Simulation summary

*MoNF + *H → *MoN + *HF over Mo/N-terminated β-phase Mo₂N(001) by optB88-vdW//rev-vdW-DF2 (remark: the same calculation in rev-vdW-DF2 missed its lab check; the saddle is only one stage's, and another may be higher; DFT didn't follow the whole path) => activation barrier from reactants adsorbed at infinite separation 2.15 eV
reaction Ru(dmbd)(CO)3* + O* → Ru(dmbd)(CO)2* + CO2* on Ru(0001), dmbd: 2,3-dimethylbutadiene by r²SCAN+rVV10//rev-vdW-DF2 (remark: the same calculation in rev-vdW-DF2 missed its lab check; a ligand is bound by another atom than usual; only an estimate, as no saddle converged) => activation barrier from reactants adsorbed at infinite separation 2.02 eV
AlI* + H* → Al* + HI* on Al/Rh-terminated RhAl(110) by rev-vdW-DF2 (remark: this method missed its lab check; probably too high; only an estimate, as no saddle converged) => activation barrier from reactants adsorbed at infinite separation 2.37 eV
SiI* + H* → HI* + Si* step on the Co/Si-terminated (100) facet of CoSi by optB88-vdW//rev-vdW-DF2 (remark: the same calculation in rev-vdW-DF2 missed its lab check; the saddle is mainly another motion than the bond's breaking; the top lies below the separated reactants or products) => activation barrier from reactants adsorbed at infinite separation 1.15 eV
reaction Mo(EtCp)* + O* → Mo(cyclo[C(CHCH3)CHCHCHCH])* + OH* on Mo(110) by optB88-vdW//rev-vdW-DF2 (remark: the same calculation in rev-vdW-DF2 missed its lab check; the barrier may be too low, as DFT didn't follow the whole path) => activation barrier from reactants adsorbed at infinite separation 1.52 eV
reaction NiCl2* + SiI3* → NiCl* + SiClI3* on Ni-terminated δ-Ni2Si(100) (axes b < a < c) by r²SCAN+rVV10//rev-vdW-DF2 (remark: the same calculation in rev-vdW-DF2 missed its lab check; the path may rise further; only an estimate, as no saddle converged; further bonds break past the saddle; the top lies below the separated reactants or products) => activation barrier from reactants adsorbed at infinite separation 1.10 eV
reaction of adsorbed cyclo[CCCH₂CH₂CCHCH₂CH] with adsorbed O to adsorbed cyclo[CCCH₂CHCCHCH₂CH] and OH on Ir(111) by r²SCAN+rVV10//rev-vdW-DF2 (remark: the same calculation in rev-vdW-DF2 missed its lab check; the barrier may be too low, as DFT didn't follow the whole path) => activation barrier from reactants adsorbed at infinite separation 1.61 eV
the reaction CH3N(C)CH2CH(CH3)O* + O* → CH3N(C)CH2CH(CH2)O* + OH* on Ni(111) by optB88-vdW//rev-vdW-DF2 (remark: the same calculation in rev-vdW-DF2 missed its lab check) => activation barrier from reactants adsorbed at infinite separation 1.96 eV
reaction TiCl4* + SiCl3* → TiCl3* + SiCl4* on Si-terminated TiSi(210) (axes b < c < a) by r²SCAN+rVV10//rev-vdW-DF2 (remark: the same calculation in rev-vdW-DF2 missed its lab check) => activation barrier from reactants adsorbed at infinite separation 1.97 eV
reaction SiH4* + Cl* → SiH3* + HCl* on Mo/Si-terminated tetragonal MoSi2(110) by optB88-vdW//rev-vdW-DF2 (remark: the same calculation in rev-vdW-DF2 missed its lab check; the top lies below the separated reactants or products) => activation barrier from reactants adsorbed at infinite separation 1.15 eV
the reaction Ir(Me-amd)(CO)2* + H* → Ir(CO)2* + HMe-amd* on Al/Ir-terminated IrAl(110), HMe-amd: N,N'-dimethylacetamidine, Me-amd: N,N'-dimethylacetamidinate by RPBE//rev-vdW-DF2 (remark: the saddle is only one stage's, and another may be higher; DFT didn't follow the whole path) => activation barrier from reactants adsorbed at infinite separation 0.96 eV
reaction Nb(N(CH3)2)* + H* → Nb* + HN(CH3)2* on Si-terminated NbSi2(10-12) by optB88-vdW//rev-vdW-DF2 (remark: the same calculation in rev-vdW-DF2 missed its lab check) => activation barrier from reactants adsorbed at infinite separation 1.80 eV
TiI₄* + AlCl₃* ⟶ AlCl₃I* + TiI₃* step at the Al-terminated γ-TiAl (110) slab by r²SCAN+rVV10//rev-vdW-DF2 (remark: the same calculation in rev-vdW-DF2 missed its lab check; the energy of spin polarization is rev-vdW-DF2's; an adsorbed state has a lower form, perhaps behind a barrier; DFT didn't follow the whole path; the slab's lower magnetic state isn't used) => activation barrier from reactants adsorbed at infinite separation 0.08 eV
reaction Cu(P(CH3)3)(acac)* + O* → Cu(CH3C(O)CHC(CH2)O)(P(CH3)3)* + OH* on Cu(111), acac: acetylacetonate by RPBE//rev-vdW-DF2 => activation barrier from reactants adsorbed at infinite separation 0.65 eV
Ni(C₂H₅)Cl* + H* → NiCl* + C₂H₆* step on the (110) surface of NiAl with mixed Al/Ni termination by optB88-vdW//rev-vdW-DF2 (remark: the same calculation in rev-vdW-DF2 missed its lab check; the saddle is only one stage's, and another may be higher; DFT didn't follow the whole path) => activation barrier from reactants adsorbed at infinite separation 0.35 eV
reaction HCOOH* + Cl* → HCOO* + HCl* on the Rh(211) surface by RPBE//rev-vdW-DF2 (remark: freeing the products takes more than this barrier; a reactant or product has no intact minimum) => activation barrier from reactants adsorbed at infinite separation 1.00 eV
reaction Zr(N(CH3)2)4* + H* → Zr(N(CH3)2)3* + HN(CH3)2* on Si-terminated ZrSi2(021) (axes c < a < b) by RPBE//rev-vdW-DF2 (remark: the saddle is only one stage's, and another may be higher; a much lower path may exist; DFT didn't follow the whole path) => activation barrier from reactants adsorbed at infinite separation 1.03 eV
*AlH(CH₃)₂I + *TaI₄ → *Al(CH₃)₂I + *TaHI₄ on Al-terminated Al₃Ta(110) by optB88-vdW//rev-vdW-DF2 (remark: the same calculation in rev-vdW-DF2 missed its lab check; close to its periodic image, so may depend on the cell's size; only an estimate, as no saddle converged; further bonds break past the saddle) => activation barrier from reactants adsorbed at infinite separation 1.31 eV
surface step WOCl₄* + SiCl₃* → WOCl₃* + SiCl₄* on the silicon-terminated (112) face of tetragonal WSi₂ by r²SCAN+rVV10//rev-vdW-DF2 (remark: the same calculation in rev-vdW-DF2 missed its lab check; a lower path, on which other bonds change too, may exist; the barrier may be far too high, as the path may not begin at the reactant's lowest pose; further bonds break past the saddle) => activation barrier from reactants adsorbed at infinite separation 2.74 eV
NH₃* + F* -> NH₂* + HF* step on the Si-terminated C54-TiSi₂(111) slab by rev-vdW-DF2 (remark: this method missed its lab check) => activation barrier from reactants adsorbed at infinite separation 0.96 eV
NH₃_ads + F_ads → NH₂_ads + HF_ads over PtSi(011) with Si termination (cell axes b < a < c) by r²SCAN+rVV10//rev-vdW-DF2 (remark: the same calculation in rev-vdW-DF2 missed its lab check; the saddle is mainly another motion than the bond's breaking; the top lies below the separated reactants or products) => activation barrier from reactants adsorbed at infinite separation 1.68 eV
the reaction N2H4* + Cl* → NH2NH* + HCl* on N/Ti-terminated TiN(100) by RPBE//rev-vdW-DF2 (remark: freeing the products takes more than this barrier; only an estimate, as no saddle converged; a reactant or product has no intact minimum) => activation barrier from reactants adsorbed at infinite separation 1.51 eV
Ti(C₂H₅)Br₃(a) + H(a) → TiBr₃(a) + C₂H₆(a) on Al₃Ti(110) (Al-terminated) by r²SCAN+rVV10//rev-vdW-DF2 (remark: the same calculation in rev-vdW-DF2 missed its lab check) => activation barrier from reactants adsorbed at infinite separation 0.85 eV
elementary step acac* + NH₃* -> Hacac* + NH₂* on the Co(0001) surface, Hacac: acetylacetone (enol), acac: acetylacetonate by RPBE//rev-vdW-DF2 => activation barrier from reactants adsorbed at infinite separation 1.25 eV